Computed values

According to r2SCAN+rVV10//rev-vdW-DF2, the reaction Co(tmeda)* → Co(CH3N(CH2)CH2CH2N(CH3)CH3)* + H* on Si-terminated CoSi2(111) (tmeda: tetramethylethylenediamine) (remark: the same calculation in rev-vdW-DF2 missed its lab check) has an activation barrier relative to the adsorbed reactant of 1.16 eV.